Calculated properties

## product complex of the gas-phase protolysis IrF6 + (CH3)3CNH2 → Ir((CH3)3CNH)F5 + HF, spin multiplicity 4
r²SCAN-D4//ωB97X-D3(BJ) results
remark: not checked against measurements; strong spin-orbit coupling is left out
enthalpy at 298 K relative to the separated reactants: -122.4 kJ/mol

## clean Si(001)-2×1, band of the P-H stretch of PH2 bonded to Ge (one mode per cell) at the reacting site after the step PH3(g) → PH2* + H* (at the two atoms of one dimer (bare Ge and bare Ge)), 2.4 nm² cell
rev-vdW-DF2 results
remark: not checked against measurements; the product may have lower forms
infrared intensity (per cell, field normal to the surface): 0.0 km/mol

## N adsorbed on clean Mo(110), coverage 3.6 nm⁻², 0.84 nm² surface cell
r²SCAN+rVV10 results
remark: this method missed its lab check on level shifts
work function: 5.03 eV
change in work function from the unmodified surface: 0.37 eV

## otherwise hydrogen-terminated Ge(110) surface, reaction SiH3Cl(g) → SiH2Cl* + H* (dissociative adsorption) at two bonded surface atoms (bare Ge and bare Ge), 1.36 nm² surface cell
HSE06-D3(BJ)//r²SCAN+rVV10 with a ωB97M-V cluster correction results
remark: not checked against measurements
adsorption energy before reaction (negative if bound): -0.43 eV
reaction energy (from the separated reactants to the product): -1.78 eV

## copper (Cu) [Fm-3m], Ru impurity on the (100) surface, stepped (9 -1 1) surface without reconstruction, 11.4 Å terraces, steps parallel to [011], one step-edge Cu replaced by Ru every 7.6 Å along the step
r²SCAN+rVV10 on rescaled PBEsol geometries results
remark: relaxed with another moment than this method's
magnetic moment of Ru: 1.6 μB

## Si3N4 on (001)-oriented Si, interstitial H (charge -1; 1.1 Å into the amorphous Si3N4 from the interface; nearest its centre are H at 0.0 Å, Si at 1.5 Å and H at 2.1 Å) in a stack
PBEsol on HSE06 geometries results
remark: atoms' shifts narrowly missed their lab check; one small model of the interface
initial-state N 1s binding-energy shift caused by the defect (one atom 2.8 Å from the defect's centre): -0.31 eV
initial-state Si 2p binding-energy shift caused by the defect (one atom 2.8 Å from the defect's centre): -0.46 eV
initial-state N 1s binding-energy shift caused by the defect (one atom 3.2 Å from the defect's centre): -0.24 eV
initial-state Si 2p binding-energy shift caused by the defect (one atom 3.3 Å from the defect's centre): -0.22 eV
initial-state N 1s binding-energy shift caused by the defect (one atom 3.3 Å from the defect's centre): -0.72 eV
initial-state Si 2p binding-energy shift caused by the defect (one atom 3.4 Å from the defect's centre): -0.31 eV

## interstitial H in amorphous In-Ga-Zn oxide (In:Ga:Zn = 3:1:2), 168-atom sample no. 4, Fermi level at the conduction band minimum, against ½H2
HISS results
remark: a learned potential made the glass; the activation energy is too high, to judge by measurements
lowest formation energy plus long-range migration barrier (charge +1): 0.22 eV

## amorphous InGaZnO4 of low density (5.24 g/cm³), O atom (bonded to 2 Ga and 1 Zn; 3.96 Å from the defect) at interstitial H (charge -1; as a hydroxyl; nearest metals Zn at 2.5 Å, In at 2.5 Å, In at 2.6 Å, Zn at 2.6 Å and In at 3.6 Å)
r2SCAN meta-GGA results
remark: not checked against measurements; a learned potential made the glass; metals trap two of the electrons, and in HSE06 such forms are almost never as stable as charge +1; includes a lasting rearrangement of the glass; without the cell's charged background, about 0.2 eV higher per unit of positive charge; with the core hole its sign may differ
initial-state O 1s binding-energy shift (relative to its element's mean in the defect-free film): 0.15 eV
initial-state O 1s binding-energy shift (relative to the same atom without the defect): 0.10 eV

## transition state of the gas-phase ligand exchange CoCp2 + AlH3 → CoHCp + AlH2Cp, doublet path, step 1 of 2
ωB97X-D3(BJ) results
Al-C distance (bond that the reaction forms): 2.27 Å
Al-C Mayer bond order (bond that the reaction forms): 0.47

## the gas-phase dissociative electron attachment e⁻ + WO2Me → WO2 + CH3⁻
B2GP-PLYP-D3(BJ)//ωB97X-D3(BJ) results
remark: not checked against measurements
thermochemical threshold energy at 0 K: 3.44 eV

## gas-phase ligand-exchange reaction SiBr4 + AlH3 → SiHBr3 + AlH2Br
r²SCAN-D4//ωB97X-D3(BJ) results
remark: not checked against measurements
reaction enthalpy at 298 K: -85.1 kJ/mol

## hydroxylated α-Al2O3(0001), with 5.1 terminal OH and 5.1 bridging OH per nm², band of the O-H stretch of OH bonded to three Al (7 modes per cell), 1.4 nm² cell
rev-vdW-DF2 results
mean length of the stretching bonds: 0.984 Å

## a (111) superlattice of perovskite SrTiO3 and CaHfO3, 2 and 2 cation planes in turn, stress-free, space group R3, pseudocubic axes a ≤ b ≤ c, single domain at 0 K and fixed strain
r²SCAN+rVV10 with PBEsol's Born charges and ε∞ results
remark: this method missed its lab check; the cell is polar, so this may be a frozen ferroelectric's response; omits the quantum motion that keeps real SrTiO3 non-polar
permittivity between fields of ±1 MV/cm (normal to the layers): 37.5
polarization induced by 1 MV/cm (normal to the layers, in the stiffer sense): 3.08 μC/cm²
energy density stored at 1 MV/cm (normal to the layers, in the stiffer sense): 1.51 J/cm³
polarization induced by 1 MV/cm (normal to the layers, in the softer sense): 3.39 μC/cm²
energy density stored at 1 MV/cm (normal to the layers, in the softer sense): 1.69 J/cm³

## a-Ta2O5 with a surface OH coverage of 4.7 per nm², tricarbonyl(trimethylenemethane)ruthenium adsorbed on a full inhibitor layer of (dimethylamino)trimethylsilane (bound by SiMe3(NMe2) + H* → SiC3H9* + C2H7N; 3.9 per nm²), 1.27 nm² supercell
rev-vdW-DF2//r²SCAN+rVV10 results
remark: not checked against measurements; one patch of a glass that a learned potential made; the slab has a lower form
molecular adsorption energy (negative if bound): -0.48 eV

## HfO2 (polar orthorhombic, Pca2_1) co-doped with Y on 12.5% and Ce on 6.25% of cation sites, with charge-compensating vacancies on 3.12% of the O sublattice, σ = 0, Hf26Y4Ce2O62 SQS (one configuration), monodomain, direction 1 = longest axis, direction 3 = +P defined from the fluorite structure
HSE06 hybrid DFT results
remark: not checked against measurements; the polar phase is strongly distorted
piezoelectric constant e33: -0.47 C/m²
piezoelectric constant e31: -0.01 C/m²
piezoelectric constant e32: -0.64 C/m²
piezoelectric constant e15: 0.12 C/m²
piezoelectric constant e24: 0.58 C/m²

## one Ti atom on substrate-free monolayer 1H-MoTe2 with one vacant Mo site
rev-vdW-DF2 on r²SCAN+rVV10 geometries results
remark: the same calculation in r2SCAN+rVV10 missed its lab check
binding energy (at its deepest site, against the free atom, positive if bound): 9.63 eV
energy relative to an adatom on the pristine sheet (at its deepest site): -7.67 eV

## gas-phase DEA reaction GeHF3 + e⁻ → GeHF2⁻ + F
CCSD(T)//ωB97X-D3(BJ) results
remark: not checked against measurements
thermochemical threshold energy at 0 K: 2.96 eV

## 2H-aluminum nitride, point defect Li_i, at the lowest point of the migration energy curve
HSE06 hybrid DFT results
remark: not checked against measurements
relaxation volume (charge +1, Fermi level at the valence band top): 4.0 Å³
relaxation volume (charge +1, Fermi level at the conduction band bottom): 11.0 Å³

## [CrO2Cl2(H2O)2] in aqueous solution, dist. oct., spin mult. 1
ωB97M-V/SMD//B3LYP-D4 with no outer waters results
HOMO energy: -10.914 eV
LUMO energy (may be a diffuse state): -2.326 eV
continuum solvation energy: -75.4 kJ/mol
dipole moment: 8.67 D

## t-phase ZrO2 (space group P42/nmc) with 12.5 cation% Ce, relaxed lattice parameters and positions (zero stress), one Zr28Ce4O64 SQS, no configurational averaging
r²SCAN+rVV10 results
shortest edge of the pseudocubic cell: 5.125 Å
middle edge of the pseudocubic cell: 5.127 Å
longest edge of the pseudocubic cell: 5.231 Å

## InEt3 adsorbed on bare wurtzite ZnO(10-10), molecular adsorbate, areal density 0.75 nm⁻²
r²SCAN+rVV10 results
remark: partly dissociated, with a bond stretched by over 18%; at best metastable, as a reacted form is lower in r2SCAN+rVV10
shortest bond from adsorbate In to surface O: 2.18 Å
shortest bond from adsorbate C to surface Zn: 2.08 Å
largest change in In-C bond length on adsorption: 0.415 Å
largest change in C-H bond length on adsorption: 0.011 Å

## polar orthorhombic ZrO2 (Pca2₁) with N on 3.12% of anion sites, charge-compensated by vacancies on 1.56% of O sites, mechanically free, Zr32O61N2 cell, homogeneous polarization reversal along the pathway through the tetragonal polymorph
HSE06 on r²SCAN+rVV10 geometries results
remark: not checked against measurements
switching barrier: 32.1 meV per formula unit

## clean Si(001)-2×1, strained by +3.0% in its plane, reaction P (second layer) + Si (top layer) → P (top layer) + Si (second layer) (direct exchange between the top two layers; the two bonded atoms swap places directly, with no adatom or vacancy to help), 2.51 nm² cell
transition-state theory on HSE06-D3(BJ)//r²SCAN+rVV10 results
remark: not checked against measurements; a bare dimer is flat rather than buckled in some state; its electronic state is in doubt; on this stretched face a flat dimer may be lower
log10 of the rate constant of crossing the barrier in s⁻¹ (400 °C): 2.8
log10 of the rate constant of crossing the barrier in s⁻¹ (600 °C): 5.1
log10 of the rate constant of crossing the barrier in s⁻¹ (800 °C): 6.5
log10 of the rate constant of crossing the barrier in s⁻¹ (1000 °C): 7.5

## the gas-phase reaction ReF3 → ReF2 + F
ωB97M(2)//PBE0-D3(BJ) results
bond dissociation enthalpy at 298 K: 444.2 kJ/mol